## Ba2CeCu4O8 (Cmmm)
r²SCAN+U results
density: 6.44 g/cm³
energy above competing phases: 29 meV/atom
states at Fermi level: 0.14 per eV per atom

## SiSe (Pmna)
DFT-HSE06 results
theoretical least direct gap: 1.10 eV

## wurtzite ZnO
DFT-r2SCAN results
lattice thermal conductivity along a at 300 K by the Boltzmann equation in r2SCAN: 46.45 W/(m K)
lattice thermal conductivity along b at 300 K by the Boltzmann equation in r2SCAN: 46.45 W/(m K)
lattice thermal conductivity along c at 300 K by the Boltzmann equation in r2SCAN: 52.90 W/(m K)
free path beyond which half of the heat is carried at 300 K by the Boltzmann equation in r2SCAN: 120.0 nm
mean lattice thermal conductivity with one isotope of each element at 300 K by the Boltzmann equation in r2SCAN: 53.85 W/(m K)
share of the heat-carrying phonons' scattering that is by four-phonon collisions at 300 K by the Boltzmann equation in r2SCAN: 14.5 %
experimental value: thermal conductivity 60 W/(m K) (wurtzite, in the basal plane), thermal conductivity 54 W/(m K) (single crystal, along c, 300 K)

## HfS2Cl2 (No. 12)
r²SCAN+D4 results
energy of formation: -1.6 eV per atom

## ordered SrSe0.5S0.5 (No. 166)
AMSET without the carriers' screening of phonons (r²SCAN's bands fitted to HSE06's, with spin-orbit coupling) results
share of polar phonons in the pure crystal's scattering of holes at 900 K: 98 %
ratio of the best axis's peak power factor with holes at 900 K by AMSET to the worst axis's at that doping: 1.9
peak power factor with holes at 900 K by AMSET along the best axis: 4.3 μW/(cm K²)
conductivity with 10¹⁹ holes per cm³ at 900 K by AMSET: 4 S/cm
mobility with 10¹⁹ holes per cm³ at 900 K by AMSET: 2 cm²/(V s)

## Ti2S (titanium sulfide) (No. 58), wavelength: 633, thickness: 10
DFT-PBEsol results
redness a* less yellowness b*: -1.5

## SrCaLaBiO6 (No. 4)
r²SCAN+rVV10 results
shear modulus: 58 GPa
Young's modulus: 150 GPa

## LiSi2P3 (No. 9)
r²SCAN+rVV10 results
energy of formation: -0.4 eV per atom